Computed values

DFT (r2SCAN) gives Mn3CoSi (#198) (remark: the magnetic order is undecided) a net spin moment of 0.68 Bohr magnetons per atom. r2SCAN+rVV10 gives BiCdO3 (#146) a net spin moment of 0.00 Bohr magnetons per atom. r2SCAN+U gives Sr15Cu8InIr8O48 (P1) (remark: the magnetic order is undecided) a net spin moment of 0.00 Bohr magnetons per atom. hybrid DFT (HSE06) gives BeAl2SiN4 (#7) a net spin moment of 0.00 Bohr magnetons per atom.